Computed values

[DFT (r2SCAN)] orthorhombic LuNiGa (Pnma): real permittivity ε′ at 633 nm = -4.1, imaginary part of the relative permittivity at 633 nm = 19
[r2SCAN+rVV10] rhombohedral Eu₂PI (R3̄m): real permittivity ε′ at 633 nm = 6.5, imaginary part of the relative permittivity at 633 nm = 2.4
[r2SCAN+rVV10] rhombohedral In₃TeSe₃ (R3̄): real permittivity ε′ at 633 nm = 7.9, imaginary part of the relative permittivity at 633 nm = 6.5
[DFT (r2SCAN)] tetragonal Sr₂CdZn₄Sn₃ (P4̄m2): real permittivity ε′ at 633 nm = 8.7, imaginary part of the relative permittivity at 633 nm = 26
[DFT (r2SCAN)] Sc2Ni2Al (Immm): real permittivity ε′ at 633 nm = -0.66, imaginary part of the relative permittivity at 633 nm = 17
[DFT (r2SCAN)] tetragonal Cs₂KPa₂O₇ (I4/mmm): real permittivity ε′ at 633 nm = 2.6, imaginary part of the relative permittivity at 633 nm = 0.94
[DFT (r2SCAN)] hexagonal Ta₂Mn₃Si (P6₃/mmc): real permittivity ε′ at 633 nm = 1.8, imaginary part of the relative permittivity at 633 nm = 29
[DFT (r2SCAN)] TiVFe4 (F-43m): real permittivity ε′ at 633 nm = -6.4, imaginary part of the relative permittivity at 633 nm = 34